Simulation summary

crystal, case, functional, remark, result
clean Ru(0001), "reaction Ru(tmm)(CO)3 → Ru(tmm)(CO)2* + CO* (Ru(tmm)(CO)3 = tricarbonyl(trimethylenemethane)ruthenium) at a full inhibitor layer of butyl(dimethylamino)dimethylsilane (bound by SiMe2(nBu)(NMe2) → SiC8H20N* + ½ H2; 1.9 per nm²), lateral cell area 1.57 nm², under 10 Pa of gas", transition-state theory on rev-vdW-DF2//r2SCAN+rVV10, "not checked against measurements; from a constrained structure, not a true saddle; the inhibitors move aside, over an unknown barrier; the rate leaves out the wait in a deeper state, so may be far too fast; the top may be a constrained point on the way into the layer; with estimated vibrations", "Ea(from adsorbed state, 250 °C) in the Arrhenius rate law 0.32 eV; lg(k/s⁻¹) for the reaction starting from the adsorbed state, 250 °C 8.9; base-10 logarithm of the reverse rate coefficient in s⁻¹ at 250 °C -17.7; log10 of the reactive sticking coefficient at 250 °C -7.8"
clean W(110), "reaction [C8H17O3P]H* + Hf(NMe2)4 → [C8H17O3P]Hf(NMe2)3* + HNMe2 (Hf(NMe2)4 = tetrakis(dimethylamido)hafnium) at a full inhibitor layer of octylphosphonic acid (bound by OctPO3H2 → PC8H18O3* + ½ H2; 5.4 per nm²), less one molecule per cell,, lateral cell area 1.48 nm², under 10 Pa of gas", transition-state theory on optB88-vdW//r2SCAN+rVV10, "not checked against measurements; from a constrained structure, not a true saddle; the reference layer relaxed to a lower form; with estimated vibrations", "Ea(from adsorbed state, 250 °C) in the Arrhenius rate law 5.66 eV; lg(k/s⁻¹) for the reaction starting from the adsorbed state, 250 °C -46.0; log10 of the reactive sticking coefficient at 250 °C -59.0"
OH-terminated amorphous Al2O3 (7.2 OH nm⁻²), "reaction C4H7O2* + H2 → nPrCOOH + H* at a full inhibitor layer of butanoic acid (bound by nPrCOOH + OH* → C4H7O2* + H2O; 4.5 per nm²), lateral cell area 1.11 nm², under 10 Pa of gas", transition-state theory on r2SCAN+rVV10, this method missed its lab check on layers' densities and losses; a higher saddle may lie on the way; one patch of a glass that a learned potential made; the reference surface relaxed to a lower form; the slab has a lower form, "Ea(from adsorbed state, 250 °C) in the Arrhenius rate law 1.89 eV; log10 of the forward prefactor in s⁻¹ at 250 °C, with the adsorbed state as the initial state 11.4; lg(k/s⁻¹) for the reaction starting from the adsorbed state, 250 °C -6.8; base-10 logarithm of the reverse rate coefficient in s⁻¹ at 250 °C 8.3; log10 of the reactive sticking coefficient at 250 °C -20.5"
wurtzite CoO(0001) with 5.7 bridging OH per nm² (a model of cobalt's native oxide), "reaction Ru(acac)2(CO)2 → Ru(acac)(CO)2* + acac* (Ru(acac)2(CO)2 = bis(acetylacetonato)dicarbonylruthenium), 1.40 nm² cell, gas at 10 Pa", transition-state theory on optB88-vdW//r2SCAN+rVV10, "r2SCAN+rVV10 missed its lab check on sticking probabilities; a lower path may exist; a lower, reacted state exists; this method nearly closes the oxide's gap", "Ea(from adsorbed state, 250 °C) in the Arrhenius rate law 1.19 eV; lg(k/s⁻¹) for the reaction starting from the adsorbed state, 250 °C 0.1; base-10 logarithm of the reverse rate coefficient in s⁻¹ at 250 °C -1.4; log10 of forward reaction events per site per second at 250 °C, disregarding the reverse reaction -4.9"
OH-terminated amorphous SiO2 (4.1 OH nm⁻²), "reaction O-H* + Ru(EtCp)2 → O-Ru(EtCp)* + EtCpH (Ru(EtCp)2 = bis(ethylcyclopentadienyl)ruthenium) at a full inhibitor layer of benzoic acid (bound by PhCOOH + OH* → C7H5O2* + H2O; 3.4 per nm²), less one molecule per cell,, lateral cell area 1.45 nm², under 10 Pa of gas", transition-state theory on r2SCAN+rVV10, not checked against measurements; one patch of a glass that a learned potential made; the slab has a lower form; with estimated vibrations, "Ea(from adsorbed state, 250 °C) in the Arrhenius rate law 3.66 eV; lg(k/s⁻¹) for the reaction starting from the adsorbed state, 250 °C -24.2; base-10 logarithm of the reverse rate coefficient in s⁻¹ at 250 °C 7.0; log10 of the reactive sticking coefficient at 250 °C -31.5"
"TiN(111), with a full layer of O in the places of the next N, and H on one O in three", "reaction O-H* + Hf(MeCp)2Me(OMe) → O-Hf(MeCp)2(OMe)* + CH4 (Hf(MeCp)2Me(OMe) = methoxo(methyl)bis(methylcyclopentadienyl)hafnium), 1.62 nm² cell, gas at 10 Pa", transition-state theory on rev-vdW-DF2//r2SCAN+rVV10, this method missed its lab check on sticking probabilities; a lower path may exist, "Ea(from adsorbed state, 250 °C) in the Arrhenius rate law 0.89 eV; lg(k/s⁻¹) for the reaction starting from the adsorbed state, 250 °C 3.8; base-10 logarithm of the reverse rate coefficient in s⁻¹ at 250 °C -3.8; log10 of the reactive sticking coefficient at 250 °C -6.2"
"bare cubic TaN(100), distorted", "reaction Ta(NMe2)5 → Ta(NMe2)4* + NMe2* (Ta(NMe2)5 = pentakis(dimethylamido)tantalum) at a full inhibitor layer of acetic acid (bound by AcOH → C2H3O2* + ½ H2; 5.2 per nm²), less one molecule per cell,, 1.54 nm² cell, gas at 10 Pa", transition-state theory on rev-vdW-DF2//r2SCAN+rVV10, "not checked against measurements; from a constrained structure, not a true saddle; its electronic state is in doubt; the ideal slab's distortion is peculiar to this cell; with estimated vibrations", "Ea(from adsorbed state, 250 °C) in the Arrhenius rate law 1.86 eV; lg(k/s⁻¹) for the reaction starting from the adsorbed state, 250 °C -7.7; log10 of forward reaction events per site per second at 250 °C, disregarding the reverse reaction -15.5"
OH-terminated amorphous HfO2 (6.7 OH nm⁻²), "reaction O-H* + Hf(OiPr)4 → O-Hf(OiPr)3* + iPrOH (Hf(OiPr)4 = tetraisopropoxohafnium) at a full inhibitor layer of bis(dimethylamino)dimethylsilane (bound by SiMe2(NMe2)2 + H* → SiC4H12N* + C2H7N; 1.7 per nm²), lateral cell area 1.19 nm², under 10 Pa of gas", transition-state theory on ωB97M-V//r2SCAN+rVV10, "not checked against measurements; a surface atom is drawn up, over an unknown barrier; crowded by its periodic images; from a constrained structure, not a true saddle; one patch of a glass that a learned potential made; the top may be a constrained point on the way into the layer; with estimated vibrations", "Ea(from adsorbed state, 250 °C) in the Arrhenius rate law 1.32 eV; lg(k/s⁻¹) for the reaction starting from the adsorbed state, 250 °C -1.5"
"Si(100)-(2×1), with one Cl on each dimer atom", "reaction Cl* + HfCp(NMe2)3 → NMe2* + Hf(C5H5)Cl(NMe2)2 (HfCp(NMe2)3 = (cyclopentadienyl)tris(dimethylamido)hafnium), 1.18 nm² cell, gas at 10 Pa", transition-state theory on rev-vdW-DF2//r2SCAN+rVV10, this method missed its lab check on sticking probabilities; a lower path may exist; an electron probably moves on adsorption, "Ea(from adsorbed state, 250 °C) in the Arrhenius rate law 1.26 eV; lg(k/s⁻¹) for the reaction starting from the adsorbed state, 250 °C -1.3"
clean Co(0001), "reaction MoCl5 → MoCl5* (between the inhibitors) at a full inhibitor layer of ethanol (bound by EtOH → C2H5O* + ½ H2; 5.4 per nm²), lateral cell area 1.47 nm², under 10 Pa of gas", transition-state theory on optB88-vdW//r2SCAN+rVV10, "not checked against measurements; from a constrained structure, not a true saddle; its electronic state is in doubt; the adsorbed precursor is ionized, so this holds only at about one per cell; the inhibitors move aside, over an unknown barrier; the top may be a constrained point on the way into the layer; with estimated vibrations", "Ea(from adsorbed state, 400 °C) in the Arrhenius rate law 0.55 eV; lg(k/s⁻¹) for the reaction starting from the adsorbed state, 400 °C 8.0; log10 of forward reaction events per site per second at 400 °C, disregarding the reverse reaction 4.1"
hydroxylated (0001) surface of hexagonal La2O3 with 10.0 OH groups per nm², "reaction [C6H6N]* + MoO2Cl2 → Cl* + [C6H6N]MoO2Cl at a full inhibitor layer of aniline (bound by aniline + OH* → C6H6N* + H2O; 3.3 per nm²), less one molecule per cell,, lateral cell area 1.20 nm², under 10 Pa of gas", transition-state theory on HSE06-D3(BJ)//r2SCAN+rVV10, "not checked against measurements; from a constrained structure, not a true saddle; the products lie above the transition state; the slab has a lower form; the surface has many forms, and lower ones may exist; with estimated vibrations", "Ea(from adsorbed state, 400 °C) in the Arrhenius rate law 0.16 eV; lg(k/s⁻¹) for the reaction starting from the adsorbed state, 400 °C 12.0; log10 of the reactive sticking coefficient at 400 °C 0.0"
a-Si3N4 surface bearing 4.3 NH2 groups and 4.3 NH groups per nm², "reaction N-H* + HfCl4 → N-HfCl3* + HCl at a full inhibitor layer of pinacolborane (bound by HBpin + H* → BC6H12O2* + H2; 1.7 per nm²), less one molecule per cell,, lateral cell area 1.16 nm², under 10 Pa of gas", transition-state theory on ωB97M-V//r2SCAN+rVV10, not checked against measurements; its edge-sharing tetrahedra may be unusually reactive; one patch of a glass that a learned potential made; the slab has a lower form; with estimated vibrations, "Ea(from adsorbed state, 250 °C) in the Arrhenius rate law 0.91 eV; lg(k/s⁻¹) for the reaction starting from the adsorbed state, 250 °C 4.3; base-10 logarithm of the reverse rate coefficient in s⁻¹ at 250 °C 10.8; Ea for desorption of the gaseous product (Arrhenius, 250 °C) 0.41 eV; log10 of the first-order rate constant for desorption of the gaseous product in s⁻¹ at 250 °C 11.8; log10 of the reactive sticking coefficient at 250 °C 0.0"
bare Pt(111), "reaction C4H9S* + H2 → BuSH + H* at a full inhibitor layer of butanethiol (bound by BuSH → C4H9S* + ½ H2; 5.4 per nm²), 1.67 nm² cell, gas at 10 Pa", transition-state theory on optB88-vdW//r2SCAN+rVV10, r2SCAN+rVV10 missed its lab check on layers' densities and losses; a lower path may exist; the reference surface relaxed to a lower form, "Ea(from adsorbed state, 250 °C) in the Arrhenius rate law 0.83 eV; lg(k/s⁻¹) for the reaction starting from the adsorbed state, 250 °C 1.2; base-10 logarithm of the reverse rate coefficient in s⁻¹ at 250 °C 11.1; log10 of the reactive sticking coefficient at 250 °C -10.0"
"amorphous MoO3, OH coverage 4.1 nm⁻² (native MoOx model)", "reaction Mo(C6H6)2 → C12H11Mo* + H* (by C-H scission, and then H2O leaves to the gas, taking the surface's OH with it), lateral cell area 1.46 nm², under 10 Pa of gas", transition-state theory on r2SCAN+rVV10, this method missed its lab check on sticking probabilities; a higher saddle may lie on the way; a lower path may exist; a structure isn't fully relaxed; its electronic state is in doubt; one patch of a glass that a learned potential made; other bonds change too; the path was followed in a higher electronic state, "Ea(from adsorbed state, 250 °C) in the Arrhenius rate law 0.91 eV; log10 of the forward prefactor in s⁻¹ at 250 °C, with the adsorbed state as the initial state 15.5; lg(k/s⁻¹) for the reaction starting from the adsorbed state, 250 °C 6.6; base-10 logarithm of the reverse rate coefficient in s⁻¹ at 250 °C 11.2; log10 of the reactive sticking coefficient at 250 °C 0.0"
"hydroxylated monoclinic ZrO2(-111), with 4.5 bridging OH per nm²", "reaction O-H* + Ru(EtCp)(dmpd) → O-Ru(EtCp)* + Hdmpd (Ru(EtCp)(dmpd) = (2,4-dimethylpentadienyl)(ethylcyclopentadienyl)ruthenium), 1.33 nm² cell, gas at 10 Pa", transition-state theory on optB88-vdW//r2SCAN+rVV10, r2SCAN+rVV10 missed its lab check on sticking probabilities, "Ea(from adsorbed state, 250 °C) in the Arrhenius rate law 1.34 eV; lg(k/s⁻¹) for the reaction starting from the adsorbed state, 250 °C 1.3; base-10 logarithm of the reverse rate coefficient in s⁻¹ at 250 °C 5.5; log10 of the reactive sticking coefficient at 250 °C -7.2"
"4H-SiC(0001), with one OH on each top Si atom", "reaction O-H* + HfCp(NMe2)3 → O-Hf(C5H5)(NMe2)2* + HNMe2 (HfCp(NMe2)3 = (cyclopentadienyl)tris(dimethylamido)hafnium), 0.98 nm² cell, gas at 10 Pa", transition-state theory on optB88-vdW//r2SCAN+rVV10, r2SCAN+rVV10 missed its lab check on sticking probabilities; a higher saddle may lie on the way; on the hexagonally stacked one of this polytype's two terraces, "Ea(from adsorbed state, 250 °C) in the Arrhenius rate law 0.15 eV; lg(k/s⁻¹) for the reaction starting from the adsorbed state, 250 °C 10.0; log10 of the reactive sticking coefficient at 250 °C -0.8"